Computed values

Crystal & Symmetry & System & Functional & Remark & Electron band mass [mₑ] \\
\hline
2H-WTe2 & - & 2D slab, 1 layer & rev-vdW-DF2 & - & 0.32 \\
Au6CdZrSe3S3 & R3 & - & DFT-PBEsol & doubtful: the gap is so narrow that the bands may be inverted & 0.25 \\
YLuO3 & C2/m & - & DFT-PBEsol & doubtful & 0.46 \\
LiO4I & I41/a & - & r²SCAN+D4 & - & 0.51 \\
AgP2BiSe6 & P21 & - & r²SCAN+rVV10 & doubtful & 1.01 \\
Na4SiGeS4O2 & Cm & - & DFT-PBE & - & 0.44 \\
Al4As3P & P-43m & - & LAK & - & 0.33 \\
CsKCd2Cl6 & Fm-3m & - & DFT (LDA) & - & 0.23 \\
FeTaO4 & Cmcm & - & DFT-r2SCAN & - & 1.59 \\
Al5P2As3 & I-4m2 & - & DFT-r2SCAN & doubtful & 0.33 \\
CsK3Ag2Bi2 & Pm & - & DFT-PBE & - & 0.17 \\
Mg3P2O8 & R-3m & - & DFT-PBEsol & - & 0.42 \\
Cs2CdHgCl6 & Fm-3m & - & DFT-PBE & - & 0.18 \\
Na2LiN3C3O3 & Cm & - & PW91 & - & 0.67 \\
SnPtS4 & C2/m & - & LDA (VWN) & - & 0.42 \\
W2Mo2SeS3Te4 & - & 2D slab & DFT-r2SCAN & - & 0.53 \\
InTeI & P21/c & - & revPBE+D3(BJ) & - & 1.30 \\
InGa2Al3As6 & P1 & - & DFT-PBEsol & - & 0.06 \\
SrCa2AsBr3 & P4/mmm & - & LAK & - & 0.44 \\
Al2Ga2NAs3 & C2 & - & DFT-PBE & - & 0.07 \\
LiGaSSe & Pmn21 & - & BLYP & - & 0.28 \\
CaMgSiCO6 & R3 & - & PBE+D4 & - & 0.79 \\
CaMg7O2F12 & Pm & - & DFT (LDA) & doubtful: the cell isn't fully relaxed & 0.47 \\
Zn2Sc3GaO8 & R-3m & - & DFT-PBEsol & - & 0.31 \\